Relaxed structures from a DFT study of B on Si's site next to O on N's site in Si2N2O (Cmc21)

They can include metastable forms and reference structures, such as a clean host or a free molecule. Learned potentials proposed many of the starting structures, and made any amorphous part.

A periodic cell (BN63O33Si63, charge +1, net moment 1 μB), relaxed in HSE06:
160
Lattice="-4.4433 -8.2584 -9.7141 4.4433 8.2584 -9.7141 13.33 2.7528 0" pbc="T T T"
N 1.959 -0.673 -17.754
N 11.372 2.069 -17.757
N 6.384 2.062 -17.748
O 8.879 1.14 -17.239
O 13.326 3.89 -17.249
Si 1.571 0.838 -17.017
Si 7.311 0.815 -16.988
Si 10.454 0.82 -17.005
Si 11.759 3.571 -16.994
N 2.496 -2.034 -15.289
N 1.942 0.704 -15.346
N 6.926 0.676 -15.319
N 10.825 0.669 -15.333
N 2.494 3.448 -15.343
N 6.389 3.429 -15.32
N 11.374 3.431 -15.325
O -0.014 -1.147 -14.791
O 4.44 1.611 -14.818
O 8.883 4.366 -14.82
O 8.857 -1.144 -14.746
Si 1.547 -0.786 -14.589
Si 7.277 -0.831 -14.551
Si 10.441 -0.838 -14.572
Si 2.87 1.944 -14.596
Si 6.011 1.924 -14.561
Si 11.735 1.919 -14.571
Si 7.312 4.675 -14.569
Si 10.455 4.682 -14.572
O 1.852 -0.548 -12.991
N 6.376 -3.434 -12.888
N 6.807 -0.673 -12.894
N 10.85 -0.683 -12.91
N 2.492 2.087 -12.924
N 6.386 2.08 -12.89
N 11.351 2.074 -12.901
N 6.938 4.829 -12.899
N 10.825 4.828 -12.899
N 15.281 7.586 -12.91
N 2.532 -3.398 -12.807
O 0.006 -4.35 -12.374
O 8.858 1.074 -12.393
O 4.445 3.906 -12.374
O 13.311 3.913 -12.358
O 8.886 6.659 -12.38
Si -1.575 -4.682 -12.153
O 4.309 -1.753 -12.229
Si 10.442 0.814 -12.152
Si 1.556 0.864 -12.191
Si 2.872 3.593 -12.156
Si 1.565 -4.682 -12.128
Si 5.955 -1.948 -12.116
Si 7.276 0.819 -12.133
Si 6.018 3.59 -12.132
Si 11.735 3.581 -12.144
Si 7.316 6.336 -12.14
Si 10.456 6.337 -12.14
B 3.127 -2.37 -11.997
N 2.516 -2.184 -10.583
N -1.956 -4.827 -10.484
N 1.944 -4.845 -10.453
N 6.952 -4.83 -10.469
N 6.383 -2.068 -10.456
N 2.004 0.642 -10.538
N 6.932 0.687 -10.455
N 10.836 0.673 -10.483
N 2.477 3.418 -10.49
N 6.398 3.444 -10.459
N 11.389 3.422 -10.468
N 6.944 6.188 -10.466
N 10.839 6.178 -10.47
N 11.372 8.933 -10.464
N 15.288 8.933 -10.476
O -0.016 -6.657 -9.96
O 0.031 -1.194 -10.023
O 8.879 -1.149 -9.959
O 4.456 1.612 -9.954
O 13.327 7.115 -9.96
O 4.472 -3.897 -9.948
O 8.89 4.356 -9.929
O 4.449 7.1 -9.942
Si 1.575 -0.815 -9.769
Si 1.548 -6.369 -9.695
Si -1.591 -6.334 -9.725
Si 2.912 -3.704 -9.655
Si 6.061 -3.582 -9.7
Si 7.313 -0.818 -9.705
Si 10.452 -0.832 -9.724
Si 2.886 1.923 -9.739
Si 6.026 1.942 -9.695
Si 11.767 1.907 -9.733
Si 7.317 4.686 -9.696
Si 10.465 4.67 -9.709
Si 6.02 7.427 -9.712
Si 11.756 7.421 -9.71
Si 14.9 7.426 -9.723
Si 16.208 10.173 -9.711
N -1.957 -6.175 -8.055
N 1.99 -0.705 -8.112
N 10.834 -0.676 -8.056
N 2.493 2.062 -8.072
N 11.409 2.058 -8.058
N 15.277 7.571 -8.053
N 2.501 -3.456 -8.032
N 6.408 -3.431 -8.033
N 6.94 -0.669 -8.033
N 6.398 2.092 -8.019
N 6.929 4.841 -8.021
N 10.855 4.82 -8.041
N 11.377 7.572 -8.039
O -0.002 -4.354 -7.537
O 4.451 -1.627 -7.544
O 8.894 1.158 -7.53
O 4.437 3.891 -7.501
O 13.35 3.853 -7.544
O 8.889 6.641 -7.508
Si -1.579 -4.669 -7.3
Si 1.556 -4.695 -7.268
Si 2.885 -1.939 -7.288
Si 6.03 -1.921 -7.28
Si 1.595 0.809 -7.313
Si 7.322 0.842 -7.276
Si 10.465 0.83 -7.297
Si 2.86 3.572 -7.294
Si 6.014 3.6 -7.256
Si 11.77 3.569 -7.293
Si 7.314 6.346 -7.265
Si 10.463 6.323 -7.282
N 2.484 -2.082 -5.629
N 6.392 -2.064 -5.608
N 1.98 0.656 -5.645
N 6.944 0.7 -5.603
N 10.839 0.686 -5.624
N 2.457 3.416 -5.63
N 11.38 3.432 -5.621
N 6.389 3.479 -5.568
N 10.832 6.177 -5.611
O 0.002 -1.138 -5.104
O 8.884 -1.137 -5.099
O 4.452 1.634 -5.096
O 8.881 4.377 -5.058
Si 1.575 -0.833 -4.863
Si 7.313 -0.816 -4.853
Si 10.457 -0.818 -4.867
Si 2.87 1.919 -4.871
Si 11.758 1.925 -4.861
Si 10.464 4.674 -4.854
Si 6.023 1.946 -4.848
Si 7.322 4.724 -4.812
N 1.951 -0.681 -3.192
N 6.934 -0.674 -3.181
N 2.496 2.067 -3.197
N 6.404 2.087 -3.173
N 11.378 2.076 -3.19
O 8.887 1.151 -2.653
O 13.328 3.903 -2.684
Si 1.57 0.826 -2.437
Si 7.316 0.827 -2.421
Si 10.462 0.83 -2.431
Si 11.759 3.58 -2.431
N 1.938 0.678 -0.763

A periodic cell (BN63O33Si63), relaxed in HSE06:
160
Lattice="-4.4433 -8.2584 -9.7141 4.4433 8.2584 -9.7141 13.33 2.7528 0" pbc="T T T"
N 1.961 -0.674 -17.754
N 11.371 2.07 -17.757
N 6.382 2.055 -17.743
O 8.88 1.13 -17.234
O 13.325 3.888 -17.249
Si 1.571 0.839 -17.018
Si 7.308 0.815 -16.989
Si 10.456 0.819 -17.005
Si 11.754 3.576 -16.998
N 1.944 0.706 -15.351
N 2.495 -2.033 -15.285
N 6.926 0.674 -15.317
N 10.828 0.671 -15.332
N 2.492 3.449 -15.344
N 6.392 3.43 -15.326
N 11.373 3.434 -15.327
O -0.014 -1.141 -14.801
O 4.439 1.616 -14.812
O 8.884 4.369 -14.816
O 8.86 -1.139 -14.747
Si 1.548 -0.783 -14.586
Si 10.444 -0.836 -14.571
Si 2.868 1.945 -14.593
Si 6.013 1.927 -14.565
Si 11.736 1.923 -14.572
Si 7.31 4.679 -14.576
Si 10.456 4.686 -14.572
Si 7.279 -0.831 -14.547
O 1.839 -0.533 -12.997
N 6.384 -3.432 -12.888
N 6.818 -0.676 -12.889
N 10.85 -0.681 -12.908
N 2.485 2.092 -12.926
N 6.392 2.08 -12.893
N 11.353 2.077 -12.902
N 6.938 4.829 -12.902
N 10.822 4.829 -12.898
N 15.286 7.589 -12.91
N 2.543 -3.39 -12.792
O 0.007 -4.353 -12.382
O 8.862 1.079 -12.383
O 4.447 3.904 -12.375
O 13.306 3.928 -12.366
O 8.886 6.66 -12.374
O 4.313 -1.756 -12.306
Si -1.567 -4.681 -12.155
Si 1.552 0.867 -12.178
Si 2.872 3.591 -12.155
Si 1.574 -4.66 -12.108
Si 5.929 -1.944 -12.121
Si 7.279 0.815 -12.131
Si 10.449 0.817 -12.146
Si 6.021 3.588 -12.134
Si 11.737 3.583 -12.141
Si 7.314 6.336 -12.143
Si 10.458 6.338 -12.138
B 3.124 -2.347 -11.933
N 2.571 -2.157 -10.553
N -1.955 -4.829 -10.485
N 6.955 -4.824 -10.466
N 6.36 -2.072 -10.456
N 1.994 0.647 -10.538
N 6.928 0.686 -10.454
N 10.846 0.676 -10.479
N 2.481 3.42 -10.49
N 6.4 3.442 -10.46
N 11.383 3.421 -10.468
N 6.94 6.187 -10.469
N 10.84 6.175 -10.468
N 11.374 8.926 -10.462
N 15.288 8.934 -10.475
N 1.941 -4.853 -10.444
O -0.01 -6.669 -9.951
O 0.044 -1.163 -10.01
O 8.876 -1.146 -9.96
O 13.33 7.111 -9.954
O 4.459 -3.973 -9.924
O 4.454 1.622 -9.948
O 8.887 4.361 -9.928
O 4.448 7.103 -9.939
Si 1.648 -0.889 -9.816
Si 1.562 -6.357 -9.701
Si -1.58 -6.334 -9.726
Si 2.885 -3.624 -9.701
Si 6.02 -3.593 -9.701
Si 7.301 -0.828 -9.709
Si 10.453 -0.83 -9.727
Si 2.874 1.909 -9.744
Si 6.022 1.94 -9.693
Si 11.8 1.909 -9.731
Si 7.314 4.686 -9.695
Si 10.465 4.666 -9.708
Si 6.02 7.429 -9.712
Si 11.757 7.42 -9.709
Si 14.904 7.424 -9.723
Si 16.205 10.179 -9.713
N -1.959 -6.174 -8.057
N 1.984 -0.704 -8.116
N 10.834 -0.677 -8.056
N 2.489 2.062 -8.074
N 11.411 2.06 -8.056
N 15.284 7.573 -8.053
N 2.5 -3.45 -8.04
N 6.405 -3.428 -8.035
N 6.94 -0.67 -8.032
N 6.402 2.095 -8.018
N 6.927 4.843 -8.021
N 10.849 4.817 -8.039
N 11.379 7.567 -8.037
O 0.001 -4.361 -7.532
O 4.452 -1.619 -7.52
O 8.895 1.155 -7.526
O 4.44 3.888 -7.494
O 13.345 3.871 -7.531
O 8.889 6.641 -7.504
Si -1.574 -4.669 -7.301
Si 1.571 -4.688 -7.284
Si 2.876 -1.934 -7.304
Si 6.025 -1.921 -7.28
Si 1.592 0.794 -7.33
Si 7.321 0.84 -7.275
Si 10.469 0.832 -7.299
Si 2.861 3.566 -7.297
Si 11.771 3.57 -7.29
Si 7.314 6.345 -7.258
Si 10.463 6.321 -7.28
Si 6.018 3.601 -7.246
N 1.979 0.658 -5.651
N 2.484 -2.079 -5.631
N 6.398 -2.063 -5.607
N 6.942 0.704 -5.601
N 10.842 0.687 -5.624
N 2.458 3.418 -5.631
N 11.377 3.433 -5.618
N 6.396 3.485 -5.561
N 10.838 6.177 -5.61
O 0.002 -1.135 -5.098
O 8.885 -1.131 -5.094
O 4.453 1.639 -5.097
O 8.884 4.383 -5.069
Si 1.579 -0.83 -4.87
Si 7.312 -0.812 -4.851
Si 10.46 -0.815 -4.867
Si 2.869 1.918 -4.875
Si 11.759 1.929 -4.859
Si 6.025 1.956 -4.838
Si 7.328 4.733 -4.781
Si 10.463 4.676 -4.85
N 1.954 -0.68 -3.195
N 6.932 -0.671 -3.179
N 2.495 2.069 -3.2
N 6.402 2.093 -3.166
N 11.378 2.079 -3.187
O 8.886 1.146 -2.655
O 13.331 3.899 -2.681
Si 1.573 0.826 -2.438
Si 7.312 0.834 -2.417
Si 10.462 0.833 -2.43
Si 11.759 3.586 -2.427
N 1.943 0.677 -0.764

A periodic cell (BN63O33Si63, charge -2), relaxed in HSE06:
160
Lattice="-4.4433 -8.2584 -9.7141 4.4433 8.2584 -9.7141 13.33 2.7528 0" pbc="T T T"
N 6.404 2.08 -17.769
N 1.936 -0.682 -17.735
N 11.336 2.101 -17.715
O 8.873 1.104 -17.222
O 13.3 3.883 -17.183
Si 1.542 0.823 -16.971
Si 7.294 0.796 -17.043
Si 10.453 0.837 -16.954
Si 11.708 3.598 -16.877
N 6.898 0.663 -15.367
N 2.494 -2.066 -15.331
N 1.967 0.681 -15.315
N 10.845 0.694 -15.288
N 2.497 3.433 -15.307
N 6.419 3.441 -15.318
N 11.335 3.486 -15.222
O 0.003 -1.123 -14.857
O 8.881 -1.135 -14.841
O 4.441 1.634 -14.745
O 8.914 4.374 -14.721
Si 1.56 -0.824 -14.565
Si 7.303 -0.836 -14.611
Si 10.457 -0.819 -14.56
Si 6.029 1.93 -14.574
Si 2.854 1.924 -14.534
Si 11.763 1.983 -14.496
Si 7.354 4.689 -14.536
Si 10.442 4.841 -14.197
N 2.485 -3.418 -12.902
N 6.387 -3.426 -12.931
N 1.968 -0.679 -12.902
N 6.937 -0.679 -12.93
N 10.791 -0.744 -12.881
N 2.414 2.072 -12.876
N 6.445 2.084 -12.911
N 6.937 4.867 -12.867
N 15.31 7.601 -12.89
N 11.556 1.931 -12.8
O 11.026 4.257 -12.754
O -0.016 -4.369 -12.368
O 4.45 -1.608 -12.39
O 8.925 1.121 -12.37
O 4.442 3.839 -12.377
Si 10.247 6.409 -12.393
O 13.249 3.72 -12.309
Si 6.022 -1.922 -12.159
Si 7.351 0.824 -12.157
O 8.717 7.03 -12.159
Si -1.589 -4.705 -12.133
Si 1.565 -4.658 -12.145
Si 2.874 -1.912 -12.144
Si 1.477 0.8 -12.121
Si 10.514 0.799 -12.127
B 11.851 3.308 -12.104
Si 2.854 3.568 -12.129
Si 6.034 3.585 -12.143
Si 7.24 6.402 -12.098
N 10.82 6.168 -10.659
N 11.442 3.339 -10.566
N -1.965 -4.863 -10.461
N 1.942 -4.814 -10.472
N 6.901 -4.826 -10.478
N 2.517 -2.067 -10.468
N 6.392 -2.08 -10.485
N 1.942 0.67 -10.453
N 6.936 0.667 -10.489
N 2.483 3.441 -10.454
N 6.405 3.42 -10.475
N 11.374 8.956 -10.501
N 15.273 8.951 -10.456
N 10.846 0.623 -10.447
N 6.841 6.158 -10.442
O 4.437 1.611 -9.958
O 8.902 4.372 -10.019
O 13.312 7.125 -9.972
O -0.006 -6.653 -9.928
O 4.439 -3.898 -9.934
O 0.027 -1.234 -9.894
O 8.877 -1.174 -9.933
Si 10.53 4.638 -9.91
O 4.401 7.144 -9.902
Si 11.702 7.388 -9.83
Si -1.584 -6.36 -9.698
Si 1.572 -6.333 -9.725
Si 2.868 -3.575 -9.708
Si 6.014 -3.576 -9.695
Si 10.454 -0.859 -9.7
Si 1.58 -0.839 -9.697
Si 7.305 -0.837 -9.715
Si 2.858 1.921 -9.714
Si 6.017 1.917 -9.731
Si 11.776 1.9 -9.746
Si 7.338 4.669 -9.728
Si 5.979 7.423 -9.681
Si 14.877 7.441 -9.703
Si 16.158 10.208 -9.669
N 10.867 4.815 -8.171
N 6.914 -0.676 -8.055
N 6.395 2.076 -8.062
N 11.386 2.052 -8.063
N 11.342 7.569 -8.129
N -1.968 -6.202 -8.027
N 2.487 -3.424 -8.036
N 6.403 -3.433 -8.037
N 1.984 -0.679 -8.029
N 10.835 -0.708 -8.027
N 2.493 2.075 -8.037
N 6.952 4.814 -8.049
N 15.273 7.587 -8.029
O 8.892 1.129 -7.554
O 0.003 -4.39 -7.501
O 4.464 -1.628 -7.467
O 4.44 3.896 -7.531
O 13.336 3.879 -7.525
O 8.883 6.624 -7.546
Si 11.746 3.578 -7.352
Si 10.466 6.297 -7.375
Si -1.574 -4.698 -7.268
Si 1.587 -4.679 -7.274
Si 2.889 -1.927 -7.259
Si 1.579 0.823 -7.283
Si 7.314 0.828 -7.31
Si 10.467 0.819 -7.303
Si 2.864 3.586 -7.281
Si 6.017 3.582 -7.301
Si 7.312 6.326 -7.289
Si 6.05 -1.949 -7.24
N 11.354 3.441 -5.665
N 10.846 6.172 -5.681
N 2.485 -2.07 -5.592
N 6.503 -2.079 -5.618
N 1.952 0.679 -5.608
N 6.952 0.719 -5.643
N 10.842 0.688 -5.626
N 2.489 3.43 -5.608
N 6.383 3.45 -5.626
O -0.021 -1.125 -5.166
O 8.911 -1.086 -5.077
O 4.448 1.617 -5.094
O 8.876 4.368 -5.1
Si 1.542 -0.828 -4.86
Si 7.325 -0.792 -4.874
Si 2.872 1.922 -4.851
Si 6.025 1.939 -4.869
Si 11.744 1.947 -4.89
Si 7.303 4.689 -4.862
Si 10.454 4.686 -4.894
Si 10.478 -0.81 -4.848
N 1.799 -0.689 -3.173
N 6.918 -0.592 -3.231
N 2.5 2.04 -3.177
N 6.411 2.117 -3.204
N 11.396 2.089 -3.203
O 8.908 1.188 -2.661
O 13.304 3.974 -2.627
Si 7.324 0.863 -2.451
Si 1.536 0.832 -2.415
Si 10.475 0.847 -2.421
Si 11.739 3.596 -2.43
N 1.933 0.661 -0.745

A periodic cell (BN63O33Si63, charge +1, net moment 1 μB), relaxed in DD-r2SCAN (31.1% exact exchange):
160
Lattice="-4.4162 -8.2106 -9.6588 4.4162 8.2106 -9.6588 13.2486 2.7369 0" pbc="T T T"
N 11.309 2.057 -17.653
N 1.941 -0.67 -17.649
N 6.34 2.052 -17.645
O 13.246 3.872 -17.151
O 8.825 1.139 -17.143
Si 1.561 0.835 -16.917
Si 7.267 0.814 -16.891
Si 10.389 0.819 -16.907
Si 11.688 3.553 -16.896
N 1.925 0.701 -15.254
N 2.483 3.431 -15.252
N 2.487 -2.02 -15.2
N 6.889 0.676 -15.229
N 10.755 0.669 -15.242
N 6.345 3.413 -15.231
N 11.311 3.415 -15.235
O -0.012 -1.142 -14.704
O 8.803 -1.137 -14.666
O 4.413 1.602 -14.736
O 8.829 4.339 -14.738
Si 1.539 -0.783 -14.502
Si 7.234 -0.825 -14.468
Si 10.376 -0.832 -14.488
Si 2.854 1.933 -14.511
Si 5.973 1.914 -14.477
Si 11.665 1.909 -14.486
Si 7.269 4.649 -14.484
Si 10.391 4.656 -14.488
O 1.838 -0.547 -12.912
N 6.332 -3.415 -12.812
N 6.772 -0.669 -12.819
N 10.777 -0.68 -12.833
N 2.484 2.073 -12.846
N 6.341 2.069 -12.814
N 11.286 2.062 -12.824
N 6.901 4.801 -12.822
N 10.755 4.8 -12.823
N 15.181 7.541 -12.833
N 2.515 -3.378 -12.736
O 0.004 -4.322 -12.307
O 8.803 1.074 -12.325
O 4.418 3.888 -12.307
O 13.231 3.89 -12.294
O 8.832 6.625 -12.312
O 4.284 -1.735 -12.169
Si -1.566 -4.653 -12.082
Si 1.552 -4.653 -12.058
Si 7.232 0.817 -12.063
Si 10.376 0.812 -12.082
Si 1.547 0.86 -12.119
Si 2.855 3.574 -12.085
Si 5.981 3.572 -12.062
Si 11.665 3.562 -12.074
Si 7.272 6.302 -12.069
Si 10.392 6.302 -12.07
Si 5.918 -1.933 -12.048
B 3.109 -2.35 -11.939
N 2.507 -2.163 -10.52
N 1.983 0.645 -10.472
N -1.939 -4.796 -10.42
N 1.923 -4.81 -10.391
N 6.915 -4.797 -10.407
N 6.337 -2.052 -10.395
N 6.895 0.688 -10.394
N 10.763 0.673 -10.42
N 2.468 3.404 -10.427
N 6.353 3.428 -10.397
N 11.326 3.406 -10.405
N 10.767 6.146 -10.407
N 6.908 6.156 -10.404
N 11.308 8.886 -10.402
N 15.189 8.886 -10.413
O 0.029 -1.191 -9.969
O -0.016 -6.621 -9.905
O 4.444 -3.874 -9.893
O 8.824 -1.143 -9.906
O 4.428 1.602 -9.9
O 8.836 4.329 -9.876
O 4.422 7.058 -9.887
O 13.246 7.073 -9.906
Si -1.58 -6.296 -9.668
Si 1.558 -0.801 -9.707
Si 10.387 -0.827 -9.668
Si 2.869 1.914 -9.681
Si 11.695 1.897 -9.677
Si 10.401 4.644 -9.653
Si 5.983 7.385 -9.655
Si 11.685 7.38 -9.654
Si 14.808 7.385 -9.667
Si 16.11 10.116 -9.655
Si 1.538 -6.331 -9.641
Si 2.895 -3.689 -9.596
Si 6.023 -3.56 -9.644
Si 7.268 -0.812 -9.65
Si 5.987 1.932 -9.639
Si 7.274 4.66 -9.64
N 1.972 -0.699 -8.061
N -1.939 -6.141 -8.005
N 2.489 -3.435 -7.985
N 6.364 -3.411 -7.985
N 6.902 -0.665 -7.985
N 10.761 -0.674 -8.007
N 11.345 2.045 -8.009
N 2.483 2.051 -8.022
N 6.353 2.079 -7.972
N 6.893 4.812 -7.973
N 10.783 4.791 -7.993
N 11.314 7.528 -7.991
N 15.178 7.528 -8.004
O -0.003 -4.324 -7.495
O 4.424 -1.614 -7.505
O 8.839 1.156 -7.49
O 13.268 3.837 -7.503
O 4.41 3.874 -7.461
O 8.835 6.608 -7.469
Si -1.569 -4.64 -7.256
Si 1.584 0.809 -7.268
Si 10.4 0.827 -7.254
Si 2.844 3.555 -7.251
Si 11.699 3.551 -7.25
Si 1.544 -4.665 -7.225
Si 2.868 -1.924 -7.245
Si 5.992 -1.907 -7.238
Si 7.278 0.839 -7.234
Si 5.976 3.581 -7.214
Si 7.271 6.312 -7.223
Si 10.398 6.289 -7.24
N 2.475 -2.065 -5.594
N 6.346 -2.048 -5.574
N 1.962 0.656 -5.609
N 6.907 0.699 -5.569
N 10.767 0.685 -5.589
N 2.447 3.4 -5.595
N 11.315 3.416 -5.586
N 10.761 6.145 -5.577
N 6.345 3.461 -5.535
O 0.002 -1.132 -5.078
O 8.829 -1.132 -5.073
O 4.424 1.623 -5.07
O 8.827 4.35 -5.031
Si 1.564 -0.827 -4.833
Si 7.269 -0.811 -4.825
Si 10.392 -0.813 -4.838
Si 2.854 1.909 -4.841
Si 5.986 1.935 -4.819
Si 11.687 1.914 -4.832
Si 10.399 4.648 -4.826
Si 7.278 4.697 -4.785
N 1.933 -0.678 -3.171
N 6.897 -0.671 -3.16
N 2.485 2.055 -3.175
N 6.359 2.075 -3.152
N 11.314 2.064 -3.169
O 13.246 3.884 -2.671
O 8.832 1.149 -2.642
Si 1.559 0.823 -2.421
Si 7.272 0.824 -2.406
Si 10.397 0.828 -2.416
Si 11.688 3.562 -2.416
N 1.921 0.677 -0.755

A periodic cell (BN63O33Si63), relaxed in DD-r2SCAN (31.1% exact exchange):
160
Lattice="-4.4162 -8.2106 -9.6588 4.4162 8.2106 -9.6588 13.2486 2.7369 0" pbc="T T T"
N 1.943 -0.67 -17.651
N 11.306 2.058 -17.654
N 6.337 2.043 -17.641
O 13.244 3.87 -17.152
O 8.826 1.129 -17.138
Si 1.56 0.836 -16.919
Si 7.263 0.813 -16.892
Si 10.39 0.817 -16.908
Si 11.682 3.558 -16.901
N 1.927 0.703 -15.259
N 2.481 3.432 -15.254
N 2.485 -2.018 -15.198
N 6.888 0.674 -15.228
N 10.757 0.671 -15.243
N 6.348 3.414 -15.237
N 11.309 3.417 -15.237
O -0.013 -1.136 -14.715
O 8.805 -1.133 -14.666
O 4.412 1.606 -14.732
O 8.83 4.342 -14.734
Si 1.54 -0.78 -14.5
Si 7.235 -0.825 -14.464
Si 10.379 -0.83 -14.487
Si 2.851 1.934 -14.509
Si 5.975 1.917 -14.482
Si 11.666 1.912 -14.488
Si 7.266 4.653 -14.493
Si 10.391 4.659 -14.488
O 1.824 -0.532 -12.92
N 6.337 -3.412 -12.813
N 6.78 -0.672 -12.814
N 10.778 -0.678 -12.832
N 2.476 2.078 -12.849
N 6.347 2.068 -12.817
N 11.287 2.065 -12.826
N 6.9 4.801 -12.826
N 10.752 4.801 -12.822
N 15.187 7.544 -12.834
N 2.528 -3.37 -12.721
O 0.005 -4.326 -12.314
O 8.807 1.077 -12.316
O 4.419 3.885 -12.308
O 13.226 3.904 -12.3
O 8.831 6.624 -12.307
O 4.284 -1.735 -12.243
Si -1.558 -4.652 -12.084
Si 5.888 -1.929 -12.052
Si 7.234 0.813 -12.062
Si 10.383 0.814 -12.076
Si 1.543 0.861 -12.107
Si 2.855 3.572 -12.085
Si 5.983 3.569 -12.065
Si 11.667 3.564 -12.071
Si 7.27 6.302 -12.073
Si 10.393 6.303 -12.068
Si 1.562 -4.631 -12.04
B 3.102 -2.326 -11.868
N 2.558 -2.139 -10.491
N 1.977 0.646 -10.475
N -1.94 -4.798 -10.422
N 1.923 -4.82 -10.384
N 6.917 -4.792 -10.404
N 6.314 -2.056 -10.395
N 6.89 0.685 -10.393
N 10.773 0.675 -10.417
N 2.47 3.404 -10.428
N 6.355 3.426 -10.399
N 11.318 3.405 -10.407
N 10.768 6.143 -10.407
N 6.902 6.155 -10.407
N 11.309 8.878 -10.401
N 15.189 8.886 -10.413
O 0.042 -1.156 -9.955
O -0.011 -6.63 -9.897
O 4.43 -3.949 -9.872
O 8.82 -1.14 -9.907
O 4.427 1.612 -9.894
O 8.832 4.335 -9.875
O 4.42 7.061 -9.885
O 13.248 7.07 -9.901
Si 1.635 -0.882 -9.759
Si -1.571 -6.297 -9.669
Si 7.256 -0.822 -9.654
Si 10.387 -0.825 -9.67
Si 2.856 1.899 -9.688
Si 11.727 1.899 -9.674
Si 10.4 4.641 -9.653
Si 5.982 7.387 -9.656
Si 11.686 7.379 -9.654
Si 14.812 7.383 -9.668
Si 16.106 10.122 -9.657
Si 1.55 -6.319 -9.645
Si 2.867 -3.602 -9.646
Si 5.982 -3.571 -9.646
Si 5.984 1.93 -9.637
Si 7.27 4.66 -9.64
N 1.965 -0.7 -8.067
N -1.942 -6.14 -8.008
N 2.488 -3.43 -7.993
N 6.36 -3.409 -7.987
N 6.901 -0.666 -7.985
N 10.761 -0.674 -8.008
N 2.478 2.05 -8.025
N 11.345 2.048 -8.008
N 6.357 2.082 -7.97
N 6.889 4.814 -7.974
N 10.777 4.789 -7.992
N 11.315 7.523 -7.989
N 15.184 7.529 -8.005
O 0 -4.332 -7.492
O 4.424 -1.606 -7.481
O 8.839 1.152 -7.486
O 4.412 3.87 -7.455
O 13.263 3.853 -7.491
O 8.834 6.607 -7.465
Si -1.565 -4.64 -7.259
Si 2.858 -1.921 -7.262
Si 1.58 0.792 -7.287
Si 10.403 0.829 -7.257
Si 2.843 3.548 -7.255
Si 1.559 -4.658 -7.242
Si 5.987 -1.908 -7.238
Si 7.276 0.838 -7.233
Si 5.98 3.582 -7.205
Si 11.699 3.552 -7.248
Si 7.27 6.31 -7.217
Si 10.398 6.287 -7.238
N 2.474 -2.064 -5.597
N 6.354 -2.048 -5.573
N 1.961 0.658 -5.616
N 6.904 0.703 -5.567
N 10.77 0.686 -5.59
N 2.447 3.402 -5.596
N 11.312 3.416 -5.584
N 10.766 6.145 -5.577
N 6.352 3.468 -5.529
O 0.001 -1.129 -5.072
O 8.83 -1.125 -5.068
O 4.425 1.63 -5.071
O 8.828 4.357 -5.043
Si 1.568 -0.825 -4.842
Si 7.267 -0.806 -4.823
Si 10.394 -0.81 -4.838
Si 2.852 1.908 -4.847
Si 5.987 1.946 -4.811
Si 11.687 1.918 -4.831
Si 10.396 4.65 -4.822
Si 7.282 4.707 -4.754
N 1.936 -0.677 -3.175
N 6.894 -0.668 -3.159
N 2.483 2.056 -3.179
N 11.313 2.066 -3.167
N 6.357 2.081 -3.147
O 13.248 3.88 -2.669
O 8.831 1.143 -2.643
Si 1.561 0.824 -2.424
Si 7.267 0.832 -2.403
Si 10.396 0.83 -2.416
Si 11.686 3.568 -2.413
N 1.925 0.677 -0.757
